{"compound": "Hf2Zr4Ni3Pt3Ge6", "space_group": "P-4m2", "method": "r2SCAN", "CBM effective mass [m0]": 0.62}
{"compound": "zinc silicon nitride", "space_group": "R3m", "method": "RPBE", "calculated widest gap in the density of states around EF [eV]": 0.694, "calculated HOMO-LUMO gap [eV]": 0.694}
{"compound": "HfTiTe2Se2", "system": "freestanding sheet", "method": "r2SCAN", "work function [eV]": 5.07}
{"compound": "Ag4BrClI2", "space_group": "I4mm", "method": "PBE0@PBE", "calculated bandgap [eV]": 2.81}
{"compound": "WTaSeTe3", "space_group": "Pm", "method": "PBEsol", "heat of formation [eV atom⁻¹]": -0.31}
{"compound": "ordered TaAs0.5P0.5", "space_group": "Pc", "method": "HSE06+D3(BJ)-ATM", "remark": "doubtful: it includes the strain energy of another functional's geometry", "E_mix (ref. TaAs and TaP, both I41md) [meV atom⁻¹]": 19.43}
{"compound": "ordered Ta0.5Nb0.5C", "space_group": "P-6m2", "system": "(11-20) surface plane, film thickness 7.3 Å", "method": "PBE", "work function [eV]": 4.07}
{"compound": "ordered Ge0.5Si2.5N4", "space_group": "I-4", "system": "antimony replacing silicon (Sb_Si) (site 2 of 2), 1/10 substitution", "method": "PBE", "lattice constant a [angstrom]": 6.618, "c [angstrom]": 6.747, "average distance from the impurity site to the 4 nearest atoms [angstrom]": 2.121, "atomic volume change ΔΩ/Ω0 [%]": 5.059}
{"compound": "HfThSi2O8", "space_group": "I-4m2", "system": "neutral Si vacancy (site 1 of 2), 36-atom cell", "method": "HSE06", "calculated widest gap in the density of states around EF [eV]": 4.751, "calculated HOMO-LUMO gap [eV]": 4.751}
{"compound": "Sn2ZrPtS4Se4", "system": "sheet", "method": "PBEsol", "E_vac − E_VBM [eV]": 5.88}
{"compound": "ordered Hf0.75Zr0.25O2", "space_group": "Pmm2", "system": "neutral hafnium vacancy defect (Vac_Hf) (site 1 of 2), vs. pure elements, 24 atoms/cell", "method": "PBE", "remark": "doubtful: it includes the strain energy of another functional's geometry", "formation enthalpy [eV]": 16.05}
{"compound": "lithium iron nickel oxide (Li2FeNiO4)", "space_group": "I-4m2", "method": "PBE", "highest spin magnetic moment among all atomic sites [μ_B]": 2.457}
{"compound": "ordered Cd0.5Hg0.5Te", "space_group": "R3m", "system": "(11-20) surface plane, film thickness 9.2 Å", "method": "r2SCAN", "E_vac − E_VBM [eV]": 5.28}
{"compound": "intermetallic PdAuSn8", "space_group": "C222", "system": "(010) surface plane, film thickness 17.3 Å", "method": "r2SCAN+rVV10", "work function [eV]": 4.14}
{"compound": "lithium bismuth niobium oxide (Li2BiNbO6)", "space_group": "R-3", "system": "(11-20) surface plane, film thickness 5.1 Å", "method": "HSE06@PBE", "calculated lowest direct band-gap energy E_dir [eV]": 2.819}
{"compound": "yttrium scandium nitride (YSc2N3)", "space_group": "Immm", "system": "(010) surface plane, film thickness 9.4 Å", "method": "PBE", "average distance from each atom to its closest neighbor [angstrom]": 2.237, "slab thickness between the outermost nuclei [angstrom]": 7.092, "shortest interatomic distance [angstrom]": 2.197}
{"compound": "Sn2Ge2SSe3", "space_group": "Pm", "method": "r2SCAN+rVV10", "calculated widest gap in the density of states around EF [eV]": 1.074, "calculated HOMO-LUMO gap [eV]": 1.074}
{"compound": "Ca2VN3", "space_group": "C2/c", "system": "(001) surface, 17.2 Å film", "method": "r2SCAN", "E_surf [J/m^2]": 1.20}
{"compound": "Al2NP", "space_group": "R3m", "system": "silicon replacing phosphorus (Si_P), 1/7 substitution", "method": "r2SCAN", "calculated widest gap in the density of states around EF [eV]": 0.263, "calculated HOMO-LUMO gap [eV]": 0.000}
{"compound": "Au2AgSn", "space_group": "P-6m2", "system": "As substituting for Sn, 1 in 8", "method": "LDA", "lattice constant a [angstrom]": 4.127, "c [angstrom]": 5.518, "average distance from the impurity site to the 6 nearest atoms [angstrom]": 2.643, "atomic volume change ΔΩ/Ω0 [%]": -1.069}
{"compound": "intermetallic MnFeNi2", "space_group": "Pmmm", "method": "PBEsol", "remark": "not the ground state", "heat of formation [eV atom⁻¹]": 0.01}
{"compound": "tetragonal rutile tin(IV) oxide", "method": "PBEsol", "heat of formation [eV atom⁻¹]": -1.78, "observed": "formation enthalpy = -138.8 kcal/mol (rutile)"}
{"compound": "Tl3NSeS2", "space_group": "Cm", "method": "LDA", "heat of formation [eV atom⁻¹]": -0.03}
{"compound": "rutile vanadium(IV) oxide", "system": "(100) surface plane, film thickness 4.5 Å", "method": "PBE", "average DOS within approximately ±0.2 eV of the Fermi level [states/eV per atom]": 0.967}